PBEsol run on Mg₂SnGeN₄ (Pc), Cu at the Mg position (site 1 of 2), doped with 25% copper finished: cell spin magnetic moment = 1 Bohr magnetons, maximum site-projected spin moment = 0.465 Bohr magnetons
HISS run on Ni₃AgSn₃ (Cm), (010)-oriented surface, 6.1 Å slab (remark: doubtful: it includes the strain energy of another functional's geometry) finished: surface energy per unit area = 1.05 J m-2
r²SCAN run on MnAlF₅ (Cmcm), Li at the Mn position, 1 out of 6 finished: cell spin magnetic moment = 24 Bohr magnetons, maximum site-projected spin moment = 4.256 Bohr magnetons
HSE06 run on 4Hc-TaSe₂, Ge at the Se position (site 2 of 4), doped with 4.17% germanium finished: electronic DOS in a window of about ±0.4 eV centered on the Fermi energy = 0.541 states/eV per atom
HSE06 run on In₃Sn₄ (I4/mmm), Ga at the In position (next to 8 In and 4 Sn), 1 out of 15 finished: electronic DOS in a window of about ±0.4 eV centered on the Fermi energy = 0.449 states/eV per atom
r²SCAN run on Ag₃InSn₂ (Cmcm), (010)-oriented surface, 12.8 Å slab finished: surface energy per unit area = 0.77 J m-2
PBEsol run on WMoCu₂Al₈ (P312), neutral vacant Cu site (next to 9 Al and 3 Mo), 36-atom simulation cell, with respect to the elemental phases finished: E_f = 1.25 eV
LDA run on Ge (P42/mnm), (100) surface, 11.2 Å film, hydrogen-capped (remark: doubtful: it includes the strain energy of another functional's geometry) finished: surface energy referenced to the bulk and molecular H₂ = 0.180 J m-2
MACE-MPA-0 (machine-learned potential) run on La₂Au₄GaGe₃ (C222), As at the Ge position (4-fold site), 1 out of 9 finished: energy of substitution = 0.08 eV
r2SCAN+rVV10 run on SrCaIr2Si2 (P4mm) finished: electronic DOS in a window of about ±0.4 eV centered on the Fermi energy = 0.441 states/eV per atom
r²SCAN run on MnFe₂Ni₃ (C2/m) finished: electronic DOS in a window of about ±0.2 eV centered on the Fermi energy = 0.895 states/eV per atom, spin polarization near the Fermi level = -67.72 %, maximum site-projected spin moment = 3.619 Bohr magnetons
HSE06 run on FrPbCO3F (P-6m2), (11-20) surface, 10.8 Å film (remark: doubtful: the cells may differ in a second way, such as a distortion that only some of them made, so their differences needn't come from the stated change) finished: computed Eg (direct) = 4.666 eV
HSE06 run on HfW₂TiSi₄ (Pm), Al at the Si position (site 1 of 4), 1 out of 16 finished: energy of substitution = 0.75 eV
HSE06 run on Hf2Co3Al (P63/mmc), (10-10) surface, 8.7 Å film (remark: doubtful: the cells may be in different spin or electronic states, so their differences needn't come from the stated change) finished: electronic DOS in a window of about ±0.2 eV centered on the Fermi energy = 0.342 states/eV per atom
r²SCAN run on La₂InGe₂ (P4/mbm), Hg at the In position, 1 out of 6 finished: energy of substitution = 0.23 eV
r²SCAN run on CoSn4 (P4/nbm), (100) surface, 12.4 Å film finished: WF = 4.21 eV
r²SCAN run on Hg₄Ag₅ (I4/mmm) finished: electronic DOS in a window of about ±0.4 eV centered on the Fermi energy = 0.271 states/eV per atom
HSE06+D3(BJ) run on HgC4N2H4Br2 (C2/m), neutral C-on-N antisite, 26-atom cell finished: computed width of the largest electronic gap close to EF = 1.751 eV, computed energy separation between the highest filled and lowest empty states = 1.307 eV, cell spin magnetic moment = 1 Bohr magnetons, maximum site-projected spin moment = 0.317 Bohr magnetons
HSE06 run on Pt3Ag2 (I4/mmm), (101) surface, 8.3 Å film finished: WF = 4.84 eV
r²SCAN run on Rh₂AgSe₄ (I4₁/amd) finished: electronic DOS in a window of about ±0.4 eV centered on the Fermi energy = 0.499 states/eV per atom
rVV10 run on Se₂S (P2₁), As at the Se position (site 2 of 2), 1 out of 24 finished: cell spin magnetic moment = 1 Bohr magnetons, maximum site-projected spin moment = 0.282 Bohr magnetons
LDA run on Ca₄Zn₃Cu₃Al₂ (Pm) (remark: doubtful: it includes the strain energy of another functional's geometry) finished: E_mix (ref. Ca₂Zn₃Al and Ca₂Cu₃Al, both P63/mmc) = -2.013 meV per atom
PBEsol run on SrCu₂AsSb (P4/nmm) finished: formation energy = -0.50 eV per atom
HSE06 run on Zr2MoN3 (C2/m) finished: electronic DOS in a window of about ±0.4 eV centered on the Fermi energy = 0.232 states/eV per atom